DFT results

ωB97M-V/C-PCM//B3LYP-D4 predicts that the aqueous cleavage of the Ge-Si bond of Ge(OSiH3)3-SiH3 (a cluster model of SiGe under its native oxide) by water (3 further explicit waters, in pure water, an alternative to the lowest path found, associative path) (remark: this method missed its lab check; ωB97M-V's barriers for Ge and SiGe are far above those from measured etch rates) has a Gibbs energy of activation at 25 °C taken as the largest increase from the reactants or any preceding minimum of 204.3 kJ/mol.
LC-ωPBE-D3(BJ)/SMD//B3LYP-D4 predicts that Ge–O hydrolysis (cluster: Ge(OH)F2-OGe(OH)3, model for: GeO2, reagent and solvent: water) (3 further explicit waters, in pure water, associative path) (remark: this method missed its lab check) has an overall free-energy barrier ΔG‡ (25 °C, largest climb from the reactants or any earlier minimum, even an off-pathway one) of 24.1 kJ/mol and a base-10 logarithm of the per-bond Eyring rate (s⁻¹) in neat water at 25 °C of 8.6.